Computed values

compound  space group  system  observed  theory  result
tellurium-I  -  (10-11) surface, 5.3 Å slab  bulk Te (P3121): band gap 0.34 eV (crystalline Te)  PBE+D3(BJ)  calculated bandgap energy 0.0 eV
SnPtSe$_4$  P-3m1  -  -  r2SCAN+D3(BJ)  a-axis lattice constant 3.769 Å; lattice parameter c 11.58 Å
NiFe  P4mm  (110) surface, 7.1 Å film  -  DFT-PBE  density of states within about 0.2 eV of the Fermi energy 1.048 states/eV per atom; degree of spin polarisation around E$_F$ -66.01 %; highest spin moment of any atom 2.965 μB
GeSiO4  Pmn21  (100) surface, 7.0 Å film  -  DFT-PBEsol  calculated bandgap energy 1.0 eV